Simulation summary

Crystal & Space group & Functional & Bulk modulus [GPa] & expt. \\
\hline
LiMgPtBi & F4̄3m, cubic & DFT-HSE06 & 83 & - \\
LaInSe₃ & Pnma, orthorhombic & PET-OMat-S+D3(BJ) (machine-learned potential) & 53 & - \\
Mg₄Zn₃In & P4/mmm, tetragonal & DFT-HSE06 & 47 & - \\
LiLa₂AuO₂Te₂ & P4̄m2, tetragonal & DFT-PBEsol & 67 & - \\
Mo₄Pt₃Cu & Cmm2, orthorhombic & PET-OMat-S (machine-learned potential) & 248 & - \\
BaZnGa₂Al & I4̄m2, tetragonal & DFT-HSE06 & 53 & - \\
Ba₂Cd₂As₂O & I4/mmm, tetragonal & DFT-r2SCAN & 47 & - \\
Cd3SnSeTe3 & P4/mmm & PET-OMAD-S (machine-learned potential) & 52 & - \\
BaAl₂S₄ & I422, tetragonal & PBEsol+SOC & 36 & - \\
CaSc2AlO & P4/mmm & DFT-HSE06 & 87 & - \\
InGa5P5As & P3m1 & PET-OMat-S+D3(BJ) (machine-learned potential) & 75 & - \\
Ca₂Ga₂O₅ & Fmmm, orthorhombic & SevenNet-l3i5 (machine-learned potential) & 117 & - \\
Fe₂NiPd & Cmmm, orthorhombic & DFT-PBEsol & 205 & - \\
GaB₂N₂P & I4̄m2, tetragonal & PET-OMat-S (machine-learned potential) & 192 & - \\
InAl3P2Sb2 & Cmm2 & PBE0 & 67 & - \\
Zr3RhNi2 & P4/mmm & DFT-PBEsol & 160 & - \\
InGaAsBi & P-4m2 & DFT-HSE06 & 49 & - \\
HgTe & F-43m & DFT-r2SCAN & 40 & bulk modulus 42.3 GPa (zincblende) \\
InGa₅Sb₃As₃ & P3m1, trigonal & DFT-PBEsol & 56 & - \\
SrHgAsI & R3̄m, rhombohedral & optB88-vdW & 25 & - \\
Ir₂CoNiGe₈ & I4/mmm, tetragonal & DFT-PBEsol & 143 & - \\
KSr₂InBr₆ & R3, rhombohedral & DFT-PBEsol & 18 & - \\
BaAg₂Si₂ & I4/mmm, tetragonal & DFT-HSE06 & 67 & - \\
SnGeSi₂O₈ & Immm, orthorhombic & PET-OMat-S (machine-learned potential) & 223 & - \\
Sc₂PdCu₂ & I4/mmm, tetragonal & DFT-PBEsol & 119 & - \\
Mn₃Pb & P6₃/mmc, hexagonal & PET-OMat-S (machine-learned potential) & 164 & - \\
Cs₂Li₄PSb & Pmm2, orthorhombic & HSEsol+SOC & 20 & - \\
Sc₂MoAl₃ & R3̄m, rhombohedral & DFT-PBEsol & 111 & - \\
CsCl-type PdAl & - & DFT-PBEsol & 172 & - \\
Al₃B₂P₃Sb₂ & R3m, rhombohedral & MACE-MPA-0 (machine-learned potential) & 91 & - \\
VIr₇ & Fm3̄m, cubic & DFT-PBEsol & 371 & - \\
CaYPt₄Zn₂ & P6̄m2, hexagonal & DFT-PBEsol & 104 & - \\